compound  space group  case  theory  remark  result
La2CuSi  P4/mmm  -  revPBE+D3(BJ)  -  DOS within ~0.2 eV of EF 0.761 states/eV per atom; ⟨vF⟩ 3.410 10⁵ m/s
gamma′-Fe4C  Pm-3m, cubic  uniaxial [111] strain of +1.5%  RPBE  -  DOS within ~0.2 eV of EF 1.072 states/eV per atom; spin polarization near the Fermi level -67.52 %; max. atomic spin moment ms 3.057 μB
rhombohedral Sb  -  uniaxial [1-100] strain of -1.5%  WC  doubtful  DOS within ~0.2 eV of EF 0.079 states/eV per atom
C49 HfSi2  Cmcm, orthorhombic  -  r²SCAN  -  DOS within ~0.2 eV of EF 0.222 states/eV per atom
Cu1 K1 N2 V1  P-4m2, tetragonal  uniaxial [110] strain of -1%  PBEsol  -  DOS within ~0.2 eV of EF 0.406 states/eV per atom; spin polarization near the Fermi level 27.12 %; max. atomic spin moment ms 0.739 μB; strain energy 1.103 meV atom⁻¹; longitudinal stress in uniaxial tension (+) or compression (−) -2.216 GPa
Cu7 Ni1  Fm-3m, cubic  -1.6% (001) biaxial strain  PBEsol  -  DOS within ~0.2 eV of EF 0.325 states/eV per atom; strain energy 3.276 meV atom⁻¹; avg. in-plane stress (+ = tension) -3.009 GPa
MoReSe4  -  sheet, on the lattice of MoReS4  PBEsol  -  DOS within ~0.2 eV of EF 0.367 states/eV per atom
Co6 Fe1 Mn1  Fm-3m, cubic  in the unit cell of MnFePd6  r²SCAN  -  DOS within ~0.2 eV of EF 0.842 states/eV per atom; spin polarization near the Fermi level -63.45 %; max. atomic spin moment ms 3.957 μB